Calculated properties

Ta₅Cr₂ (R3̄m, #166), +1.5% biaxial strain parallel to (0001) | WC | DOS near E_F (about ±0.2 eV) 1.056 states/eV per atom